First-principles data

Q: What does r²SCAN give for Na4Mg5Se5Cl4 in Pmn21?
A: The piezoelectric coefficient e33 along the direction of its maximum is 0.63 C/m2, the d33,max is 28.2 pC/N, the maximum longitudinal piezoelectric voltage coefficient is 344.0 mV m/N, the highest piezoelectric charge constant in shear is 34.1 pC/N, the piezoelectric d coefficient for hydrostatic loading is 6.7 pC/N and the maximum thickness-extensional electromechanical coupling k_t² is 14.0 %.